DFT results

| compound | symmetry | case | theory | remark | result |
|---|---|---|---|---|---|
| LaY₅P₂As₄ | C2/m, No. 12 | - | PET-OMat-S (machine-learned potential) | - | bulk modulus 74 GPa |
| Mg2Cd2ZnS5 | Imm2 | - | HSE12s+SOC | - | calculated smallest direct gap 3.144 eV; hole mass (harmonic mean over directions) 0.607 m_e |
| Sc₄Te₄Se (110) | C2/m, No. 12 | 11.3 Å thick layer | r2SCAN+SOC | doubtful: it includes the strain energy of another functional's geometry | surface energy 0.96 J/m2 |
| Au₄Cu₂Zn₃ (001) | C2/m, No. 12 | 17.7 Å thick layer | HSE06 | - | calculated band gap 0.00 eV |
| Ti₃Ag₄ | I4/mmm, No. 139 | neutral silver vacancy (V_Ag) (next to 9 Ag and 5 Ti), 35 atoms/cell | r2SCAN | - | mean outward shift of the defect site's first shell of neighbours -0.073 Å; largest shift of a host atom 0.212 Å |
| Cu₃AgHg₂Sn₂S₄Se₄ | P1, No. 1 | - | GAM | - | energy of mixing from Cu2HgSnS2Se2 and Ag2HgSnS2Se2 in the P1 structure 9.501 meV/atom |
| PbCd₂STe₂ (11-20) | P3m1, No. 156 | 4.7 Å thick layer | sX-LDA | - | calculated band gap 2.41 eV |
| Mg₆Ga₅Al (001) | Immm, No. 71 | 6.4 Å thick layer | PBEsol | - | work function 3.80 eV |
| SrAu₂Al₂ (100) | I4/mmm, No. 139 | 4.3 Å thick layer | PBEsol | - | density of states within about 0.2 eV of the Fermi level 0.889 states/eV per atom |
| Cu2GeTe3 | Cc | neutral H interstitial, 36-atom cell, from the pure elements | HSE06 | doubtful: it includes the strain energy of another functional's geometry | formation energy 1.59 eV |
| YRhGe (110) | Pnma, No. 62 | 5.4 Å thick layer | PBEsol | - | surface energy 1.81 J/m2 |
| CoNi7 | Fm-3m | neutral Ni vacancy (next to 2 Co and 10 Ni), 32-atom cell | GAM | - | density of states within about 0.4 eV of the Fermi level 1.433 states/eV per atom; spin polarisation near the Fermi level -79.02 %; net spin moment of the cell 25.75 μB; largest spin moment on one atom 1.942 μB |
| Sc4Ir3 | R-3m | (0001) surface, 21.9 Å film | PBEsol | - | density of states within about 0.2 eV of the Fermi level 0.560 states/eV per atom |
| In2Ga6Se7S | - | sheet | HSE06 | - | calculated widest gap near the Fermi level 2.572 eV; calculated gap between filled and empty levels 2.572 eV |
| TaW₄MoN₆ | P-6m2, No. 187 | - | r2SCAN | - | lattice constant a 2.872 Å; lattice constant c 17.26 Å |
| nickel metaborate | C2/c, No. 15 | bromine dopant on an oxygen site (Br_O) (site 1 of 2), 3.12% Br-doped | PBEsol | not the ground state; doubtful: the cell isn't fully relaxed | net spin moment of the cell 15 μB; largest spin moment on one atom 1.593 μB |